Calculated properties

Y on the Hf site (Y(Hf)) in HfZrO4 [Pc] (polar orthorhombic phase, Hf and Zr in alternate (001) planes, charge 0, spin 1/2, about C1 symmetry, nucleus: O with 2 Hf at 2.06 to 2.12 Å and 1 Zr at 2.18 Å, 2.7 Å from the atom with the most spin) was studied in DD-PBE0 on HSE06 geometries (remark: a lower, rearranged state exists; the defect's images may have set the spin's place), where its isotropic ¹⁷O hyperfine coupling a equals -6.04 MHz, its axial ¹⁷O hyperfine coupling b (A∥ = a + 2b) equals -7.82 MHz, its quadrupole coupling eQVzz/h of ¹⁷O equals 0.94 MHz and its net spin on the atom (in its Voronoi cell) equals 0.044 electrons.